[r2SCAN] BiTiTaO6 in P-31c: Vzz(Bi) = -6.86 ×10²¹ V/m², η of the EFG at Bi = 0.00, magnitude of CQ(Bi) = 70.0 MHz, max. NQR freq. (Bi) = 11.7 MHz, Vzz(Ti) = 0.51 ×10²¹ V/m², η of the EFG at Ti = 0.00
[r2SCAN] cubic PbPu3 in #221: magnetic moment = 4.54 μB per atom